First-principles data

| crystal | system | method | remark | net Bader charge of the carbon atom in the ground state [e] | final-state Bader charge of C, including the core-hole charge [e] | increase in the adsorbate's Bader electron population with the core hole (an overestimate of the charge transfer) |
|---|---|---|---|---|---|---|
| trimethylsilylated α-cristobalite SiO2(101) (2.4 OSiMe3/nm², 2.4 OH/nm²) | C atom (in a molecule with no bond to the surface; bonded to 3 H and C) of intact adsorbed acetic acid, coverage 0.61 per nm² | r²SCAN on r²SCAN+rVV10 geometries | one of several forms of this termination; at best metastable, as a reacted form is lower | 0.03 | -1.11 | 0.08 |